Computed values

HfSe2, nanosheet
functional: PBE+D3(BJ)
calculated minimum direct band gap: 1.454 eV

ordered InSe0.5S0.5, nanosheet, bilayer, parallel stacking, S over Se
functional: PBE+D3(BJ)
calculated minimum direct band gap: 1.383 eV